DFT results

[r2SCAN+rVV10 on rescaled rev-vdW-DF2 geometries] Zn substituting for one Mo atom 0.7 Å beneath the stepped Mo(321) surface (remark: the same calculation in rev-vdW-DF2 missed its lab check on pure metals): E_sub (Zn replacing Mo, solid Zn and Mo as references) = -0.45 eV, energy of segregation from the corresponding site 4.0 Å deep to this site (negative if favorable) = -0.99 eV
[B2GP-PLYP-D3(BJ)//ωB97X-D3(BJ)] gaseous Nb(O)H2⁺, triplet, rearranged, cation of: dihydridooxoniobium (remark: a ground state's spin is unsure): electronic energy of the singlet state with respect to the triplet state = 0.14 eV
[rev-vdW-DF2] loss of one H atom from adsorbed CCH2CH2CH(O)CHC to the Ru(0001) surface, leaving CCH2CHCH(O)CHC* and H* (remark: this method missed its lab check): activation barrier relative to the adsorbed reactant = 1.08 eV
[PBEsol on HSE06 geometries] 4H-carborundum, Mg dopant on a Si site (MgSi), 4H polytype, charge 0, spin 1, on the quasi-cubic site of Si, about Cs symmetry, nucleus: Si with 4 C at 1.85 to 1.90 Å, 3.76 Å from the atom with the most spin, mean of 2 alike: net spin within the atom's Voronoi cell = 0.011 electrons
[ωB97M-V//ωB97X-D3(BJ)] ion-pair production in the gas phase (e + TeI2 → TeI⁺ + I⁻ + e) (remark: not checked against measurements): thermodynamic threshold energy at 0 K = 6.94 eV
[PBEsol ΔSCF on r2SCAN+rVV10 geometries] MgO(100) (clean surface), C atom (in C3H9Si; bonded to 3 H and Si; one of 3 alike) of the adsorbed product of the step SiMe3(NMe2) → SiMe3* + NMe2*, adsorbed at an areal density of 0.71/nm² (remark: its lab check passed, but had no case like this; the product may have lower forms): C 1s XPS peak position on a binding-energy scale zeroed at the adsorbate-free surface's vacuum level and calibrated with one measured line = 288.48 eV
[PBEsol ΔSCF on r2SCAN+rVV10 geometries] bare (111)-oriented iridium surface, Cl atom (bonded to 3 Ir of the surface) of reacted SnCl4 (split into Cl3Sn (on Ir) and Cl (on Ir)), adsorbed at an areal density of 0.98/nm² (remark: not checked against measurements; other products may be lower): chemical shift of the chlorine 2p3/2 binding energy relative to chlorine bonded to tin in SnCl4 vapour, corrected by adding the work function of the adsorbate-free surface = -1.76 eV
[LAK on r2SCAN geometries] amorphous InGaZnO_x (In/Ga/Zn molar ratio 1/4/1), In atom (neighbours O at 2.06, 2.07, 2.13, 2.18 and 2.21 Å; nearest metal Ga at 3.08 Å; 4.65 Å from the defect) at an O vacancy (charge +1; the missing O was bonded to 1 In and 3 Ga; nearest metals Ga at 1.8 Å, Ga at 2.1 Å, Ga at 2.5 Å, In at 2.5 Å and Ga at 3.2 Å) (remark: a learned potential made the glass; this form is never the stable one in HSE06): spin-up minus spin-down s-electron count in the atomic PAW sphere = 0.003 electrons, p-orbital spin population in the atom's PAW sphere = 0.000 electrons, n_d↑ − n_d↓ in the atom's PAW sphere = 0.001 electrons
[DD-PBE0] interstitial F in amorphous In-Ga-Zn oxide (In:Ga:Zn = 2:1:1), at a site where it rests at charge -1 as a fluoride ion, with F bonded to In at 2.26 Å, In at 2.44 Å, In at 2.47 Å, Fermi level at the conduction band minimum, against ½F2 (remark: a learned potential made the glass; not checked against measurements; one site in one model): formation energy of the defect in the -1 charge state = -3.24 eV
[RPBE] cluster of 3 Au atoms on Co(0001), most stable structure located, not reacted with the substrate (remark: the same calculation in r2SCAN+rVV10 missed its lab check): average adatom–adatom binding energy per atom of the cluster, isolated-adatom reference (positive = attractive) = 0.03 eV, adatom detachment energy (one atom, final state an isolated adatom) = 0.09 eV, ΔE per atom relative to bulk metal = -0.16 eV, average binding energy per atom of the supported cluster, free-atom reference (positive = bound) = 2.62 eV
[DFT-r2SCAN] cubic Cu (copper) [Fm-3m], Mo at a substitutional site (MoCu) (remark: its electronic state is unsure): defect relaxation volume (216-site supercell) = 5.8 Å³, shortest defect–Cu distance = 2.57 angstrom, Bader charge of the Mo defect atom = 0.55 e
[RPBE on r2SCAN+rVV10 geometries] one Sn atom on free-standing pristine monolayer 1T-TiS2 (remark: the same calculation in r2SCAN+rVV10 missed its lab check): binding energy at the most stable site, relative to the free atom (positive = bound) = 2.89 eV, E_TS (through-sheet penetration, free atom = 0) = 1.19 eV
[TASK on r2SCAN geometries] 3C polytype of SiC (F-43m) in which nitrogen substitutes for 0.926% of the carbon atoms (4.5×10²⁰ dopants per cm³), regularly spaced neutral dopants, constrained to the pristine r2SCAN cell, no SO coupling (remark: the same calculation in HSE06 missed its lab check): Fermi level with the valence band maximum set to zero = 2.289 eV, electron optical mass = 0.309 m₀, bare plasma energy = 1.41 eV
[scalar-relativistic Hartree-Fock] Mg–Kr pair (neutral atoms, isolated), lowest electronic state found, head-on collision, vs. center-of-mass energy (remark: not checked against measurements): minimum interatomic separation R_min in a collision at 1000 eV = 0.4833 angstrom, minimum interatomic separation R_min in a collision at 3000 eV = 0.3156 angstrom
[RPBE on r2SCAN geometries] W substituting for Ti in amorphous Ti47N33O20, arithmetic mean over sites (remark: not checked against measurements; a learned potential made the glass; the electronic state varies in some hops; sites were chosen for an easy hop of the host's atom): vacancy exchange barrier with a neighboring Ti vacancy = 1.57 eV, vacancy-hop activation energy relative to Ti self-diffusion (migration barrier difference minus binding energy) = 0.90 eV
[PBE0-D3(BJ)] gas-phase reaction ReCp(CO)2(PMe3) → ReCp(CO)2 + PMe3 (remark: not checked against measurements): BDE at 298 K = 302.4 kJ/mol, entropy of reaction, ΔS_rxn (T = 298 K, P = 1 bar) = 180 J/(mol K)
[r2SCAN + Landauer transport] the asymmetric 50.1° grain boundary (2 -3 0)/(-2 8 -7) (Σ39) in CsCl-type IrAl (remark: this method missed its lab check on pure metals' clean boundaries; may not be converged): RA product = 8.74 fΩ m², average probability that an electron coming from the (2 -3 0) grain is reflected = 73.1 %, average probability that an electron coming from the (-2 8 -7) grain is reflected = 73.2 %, ballistic Landauer conductance per unit area = 0.08372 ×10¹⁵ S/m²
[HSE06-D3(BJ)//r2SCAN+rVV10] Ge(110) with H termination away from the reaction site, reaction SiH4(g) → SiH3* + H* (dissociative adsorption) at two bonded surface atoms (bare Ge and bare Ge), cell cross-section 1.36 nm² parallel to the surface (remark: r2SCAN+rVV10 missed its lab check on barriers): surface reaction barrier from the adsorbed reactant, E_act = 0.79 eV, saddle-point energy relative to the separated reactants = 0.36 eV, reverse activation barrier E_a(rev) = 2.11 eV, E_a,overall (largest energy increase from any state to a later one) = 0.79 eV
[r2SCAN+rVV10] free-standing hexagonal BN monolayer with one N atom replaced by Au (remark: a lower bound, as the guest's own compounds aren't counted; not checked against measurements): formation energy of the neutral defect under B-rich conditions, with μ_Au referenced to fcc Au = 5.46 eV, formation energy of the neutral defect under N-rich conditions, with μ_Au referenced to fcc Au = 8.14 eV
[LAK on r2SCAN geometries] InP (F-43m) with Si on 6.25% of the In sites (1.2×10²¹ cm⁻³), periodic array of neutral dopants, at the undoped r2SCAN+rVV10 lattice, no spin-orbit coupling (remark: not checked against measurements; the sampled k-points may miss some valleys): Fermi level position above the CBM (pristine host, same electron density, compensating jellium) = 0.907 eV
[LAK on r2SCAN geometries] amorphous InGaZnO_x (In/Ga/Zn molar ratio 2/1/2), In atom (bonded to 6 O at 2.11 to 2.23 Å), defect-free, melt-quenched sample 2 (remark: such values missed their lab check, which had only other elements; a learned potential made the glass): C_Q(¹¹⁵In) = 119 MHz
[rev-vdW-DF2 on r2SCAN+rVV10 geometries] one Hf atom on free-standing pristine monolayer GaSe (remark: the same calculation in r2SCAN+rVV10 missed its lab check; the highest hop lies on one face, not in the crossing): E_TS (through-sheet penetration, free atom = 0) = -0.95 eV
[LAK on r2SCAN geometries] low-density non-crystalline InGaZnO4 (mass density 5.53 g/cm³), O atom (bonded to 1 Ga and 2 Zn; to 1 Ga and 3 Zn without the defect; 3.02 Å from the defect) at an O vacancy holding one H (charge +1; as H on metal; the missing O was bonded to 1 Ga and 3 Zn; nearest metals Ga at 1.9 Å, Zn at 2.1 Å, Zn at 2.7 Å, Zn at 3.3 Å and Zn at 3.4 Å) (remark: such values missed their lab check; a learned potential made the glass): ¹⁷O C_Q = 3.38 MHz
[rev-vdW-DF2 on r2SCAN+rVV10 geometries] one Ag adatom on free-standing monolayer h-BN with a tetravacancy (one N and its three neighbours removed) with O substituted at all 6 rim sites (remark: not checked against measurements): out-of-plane migration barrier through the layer from the landing site = 0.84 eV
[B2GP-PLYP-D3(BJ)//ωB97X-D3(BJ)] the gas-phase dissociation Zr(NH2)2 → Zr(NH2) + NH2 (remark: not checked against measurements; a ground state's spin is unsure; spin-contaminated): BDE at 0 K = 4.27 eV
[DFT-r2SCAN] Cu substituting for Ni at the Σ11 (113)[1-10] symmetric tilt grain boundary in fluorite NiSi2, substituting on the most open Ni site, one solute atom per 0.72 nm² (remark: not checked against measurements): E_seg relative to a substitutional site in bulk NiSi2 (negative if bound) = -0.48 eV
[DFT-r2SCAN] Rh [Fm-3m], free-standing 0.38 nm thick (100) film, 2 atomic layers, 300 K, current along [001] (remark: not checked against measurements; magnetic here, unlike the bulk, perhaps spuriously; functionals differ widely on its moments): ballistic conductance per unit width = 9.50 G₀/nm, ballistic conductance normalised to cross-sectional area = 1.93 ×10¹⁵ S/m², per-area ballistic conductance ratio (G/A)/(G/A)_bulk = 0.814, electrical conductivity normalized to the bulk value for the same constant relaxation time = 0.578, relative contribution of the majority spin channel to the total ballistic conductance = 36 %
[HSE06 (relaxed in HSE06)] O interstitial in an amorphous In-Ga mixed oxide (In:Ga = 1:1 by moles of metal), O_a–O_b peroxo species when q = 0, r(O_a–Ga) = 2.00 Å, r(O_a–In) = 2.16 Å, r(O_b–In) = 2.22, 2.34, 2.53 Å (remark: a learned potential made the glass; not checked against measurements, and a related check on crystals missed; one site in one model): acceptor level (0/-) below E_c = 0.50 eV, double acceptor level (-/2-) below E_c = 1.36 eV, transition level (0/2-) above E_v = 1.90 eV, acceptor level (0/-) above E_v = 2.33 eV, double acceptor level (-/2-) above E_v = 1.47 eV
[ωB97M-V//ωB97X-D3(BJ)] gas-phase ion-pair process e⁻ + SnH(NH2)2 → SnH(NH2)⁺ + NH2⁻ + e⁻ (remark: not checked against measurements): thermodynamic threshold energy at 0 K = 9.39 eV
[ωB97M-V//ωB97X-D3(BJ)] gaseous IrCl(PF3), name: chloro(trifluorophosphine)iridium: spin multiplicity of the ground state = 3
[PBEsol + Boltzmann transport with a constant mean free path] Pd3Pb2Se2 [R-3m], r2SCAN structure (remark: the same calculation in r2SCAN missed its lab check; the mean Hall coefficient's sign depends on the scattering that is assumed): ordinary low-field Hall coefficient R_H for B ∥ a at 295 K (negative for electrons) = -3.17 ×10⁻¹⁰ m³/C, low-field ordinary Hall coefficient R_H at 295 K for B ∥ c = 8.45 ×10⁻¹⁰ m³/C, orientationally averaged weak-field ordinary Hall coefficient at 295 K = 0.707 ×10⁻¹⁰ m³/C
[RPBE//rev-vdW-DF2] RuF3* on Al-terminated RuAl(100) (remark: the same calculation in rev-vdW-DF2 missed its lab check on binding energies; some starts fell apart, so it may be short-lived): harmonic free energy of adsorption at 10 Pa and 200 °C = -4.08 eV, harmonic free energy of adsorption at 10 Pa and 300 °C = -3.77 eV, harmonic free energy of adsorption at 10 Pa and 400 °C = -3.47 eV